Simulation summary

formula & symmetry & case & method & remark & result \\
\hline
monoclinic magnesium zinc sulfide Mg2ZnS3 & Cc & Zn-on-S antisite defect (ZnS), site 4a at 0.38 0.08 0.13 & r2SCAN with HSE06 band edges & further charges may be stable & no. of unpaired electrons for defect charge +4 0.00; no. of unpaired electrons for defect charge +2 0.00; no. of unpaired electrons for defect charge +1 1; no. of unpaired electrons for defect charge 0 0.00; no. of unpaired electrons for defect charge -1 1 \\
trigonal BaCa2MgSi2O8 & P-3 & La substitutional on Ca (LaCa) & r2SCAN with HSE06 band edges & further charges may be stable & no. of unpaired electrons for defect charge +1 0.00; no. of unpaired electrons for defect charge 0 1 \\
chalcopyrite AgInS2 & - & N substitutional on S (NS) & r2SCAN with HSE06 band edges & - & no. of unpaired electrons for defect charge 0 1; no. of unpaired electrons for defect charge -1 0.00 \\
orthorhombic Sn3GeO8 & Immm & Ge-on-Sn antisite defect (GeSn), site 4f at 0.25 0.5 0 & r2SCAN with HSE06 band edges & - & no. of unpaired electrons for defect charge +1 1; no. of unpaired electrons for defect charge 0 0.00 \\
hexagonal lanthanum zinc aluminum sulfide La3ZnAlS7 & P63 & F substitutional on S (FS), site 6c at 0.1 0.58 0.27 & r2SCAN with HSE06 band edges & - & no. of unpaired electrons for defect charge +1 0.00; no. of unpaired electrons for defect charge 0 1; no. of unpaired electrons for defect charge -1 0.00 \\
orthorhombic barium yttrium telluride BaY2Te4 & Pnma & Zr substitutional on Y (ZrY), site 4c at 0.08 0.25 0.9 & r2SCAN+rVV10 with HSE06 band edges & further charges may be stable & no. of unpaired electrons for defect charge +1 0.00; no. of unpaired electrons for defect charge 0 1 \\
rhombohedral Ba2MgC6O6N6 & R-3 & Mg vacancy (VMg) & r2SCAN with HSE06 band edges & further charges may be stable & no. of unpaired electrons for defect charge -1 1; no. of unpaired electrons for defect charge -2 0.00 \\
trigonal copper indium gallium oxide Cu2InGaO4 & P-3m1 & In vacancy (VIn) & r2SCAN with HSE06 band edges & further charges may be stable & no. of unpaired electrons for defect charge -2 1; no. of unpaired electrons for defect charge -3 0.00 \\
BaPdS2 & Cmcm & S vacancy & r2SCAN+rVV10 with HSE06 band edges & further charges may be stable & no. of unpaired electrons for defect charge +1 1; no. of unpaired electrons for defect charge 0 0.00 \\
wurtzite CdS & P63mc & Cd vacancy (VCd) & r2SCAN+rVV10 with HSE06 band edges & - & no. of unpaired electrons for defect charge +2 0.00; no. of unpaired electrons for defect charge 0 0.00; no. of unpaired electrons for defect charge -1 1; no. of unpaired electrons for defect charge -2 0.00 \\
monoclinic magnesium zinc oxide MgZn3O4 & Cm & Li substitutional on Zn (LiZn), site 2a at 0.25 0 0.91 & r2SCAN with HSE06 band edges & further charges may be stable & no. of unpaired electrons for defect charge 0 1; no. of unpaired electrons for defect charge -1 0.00 \\
orthorhombic Y2TeSe2 & Immm & native Se interstitial (Se_i) & r2SCAN+rVV10 with HSE06 band edges & further charges may be stable & no. of unpaired electrons for defect charge +3 1; no. of unpaired electrons for defect charge 0 0.00; no. of unpaired electrons for defect charge -1 1; no. of unpaired electrons for defect charge -2 0.00 \\
tetragonal strontium sulfide SrS2 & I4/mcm & Se substitutional on S (SeS) & r2SCAN with HSE06 band edges & - & no. of unpaired electrons for defect charge 0 0.00; no. of unpaired electrons for defect charge -1 1; no. of unpaired electrons for defect charge -2 0.00 \\
La2SiO5 & P21/c & C on O's site, site 4e at 0.29 0.07 0.37 & r2SCAN with HSE06 band edges & - & no. of unpaired electrons for defect charge +4 0.00; no. of unpaired electrons for defect charge +3 1; no. of unpaired electrons for defect charge +2 0.00; no. of unpaired electrons for defect charge 0 0.00; no. of unpaired electrons for defect charge -1 1; no. of unpaired electrons for defect charge -2 0.00 \\
gurimite (Ba3V2O8) & - & Si substitutional on vanadium (Si_V) & r2SCAN with HSE06 band edges & - & no. of unpaired electrons for defect charge +1 0.00; no. of unpaired electrons for defect charge 0 1; no. of unpaired electrons for defect charge -1 0.00 \\
monoclinic MgP2O6 & C2/c & S substitutional on O (SO), site 8f at 0.08 0.11 0.15 & r2SCAN with HSE06 band edges & further charges may be stable & no. of unpaired electrons for defect charge +1 1; no. of unpaired electrons for defect charge 0 0.00 \\